Simulation summary

| Compound | Space group | System | Theory | Remark | Result |
|---|---|---|---|---|---|
| Ba2TiOS3 | Immm | - | optB88-vdW | - | hole effective mass (harmonic mean over directions) 0.594 m0 |
| CaMgGa3 | I-4m2 | - | vdW-DF3-opt1 | doubtful: it includes the strain energy of another functional's geometry | E_f -0.4 eV per atom |
| BaSrBiTaO6 | R3 | - | r²SCAN | - | volume per atom 15 Å3/atom |
| hexagonal zinc metatitanate | - | +1.5% uniaxial strain along [0001] | r²SCAN | - | strain-induced change in total energy 1.581 meV per atom; σ_uniaxial (tensile > 0) 3.295 GPa |
| Hf2ZrS5Se | Cm | - | HSE06+D3(BJ) | - | hole effective mass (harmonic mean over directions) 0.584 m0 |
| Al2TeS | R3m | - | OFR2 | - | volume per atom 22 Å3/atom |
| BaSr2Au3O6 | C2/m | - | SevenNet-0 (machine-learned potential) | - | transverse elastic wave velocity in the polycrystal 1.346 km s⁻¹; Debye temperature ΘD from the average sound velocity 162.8 K |
| SrZnO2 | R-3m | - | TASK | - | electron band mass 0.66 m0 |